First-principles data

Calculations on Zn2HfSnO6 [R3] (1 + 1 superlattice) with SevenNet-0+D3(BJ) (machine-learned potential) yield a bulk modulus of 180 GPa.
Calculations on Ti2MgZnGa2 [P-3m1] (2 + 2 superlattice) with PET-MAD-S 1.6 (machine-learned potential) yield a bulk modulus of 93 GPa.
With PET-OMAD-S (machine-learned potential), we obtain for Sc2HfZrN4 [P4/mmm] (1 + 1 superlattice) a bulk modulus of 226 GPa.
With EAM (force field), we obtain for CoNiFeCu [Pmm2] (1 + 1 superlattice) a bulk modulus of 140 GPa.
With N12, we obtain for InBiTe2 [R-3m] a bulk modulus of 30 GPa.
Calculations on CaCe3S4 [Cmmm] with PET-OMat-S (machine-learned potential) yield a bulk modulus of 67 GPa.
Calculations on CsRbCaMgSb2 [Pmm2] (1 + 1 superlattice) with DFT (PBEsol) yield a bulk modulus of 20 GPa.
Calculations on Co8NiPd [Pmmm] (1 + 1 superlattice) with EAM (force field) yield a bulk modulus of 175 GPa.
Calculations on ordered Mo0.5W0.5 [P4/mmm] (3 + 3 superlattice) with PET-OMAD-S (machine-learned potential) yield a bulk modulus of 278 GPa.
Calculations on Ca2SnPbAsP [Pm] (2 + 2 superlattice) with PET-OMAD-S (machine-learned potential) yield a bulk modulus of 44 GPa.
Calculations on Ta4FeCo [I422] with EAM (force field) yield a bulk modulus of 156 GPa.
Calculations on ScInNb2O8 [P2] (1 + 1 superlattice) with DFT (PBEsol) yield a bulk modulus of 176 GPa.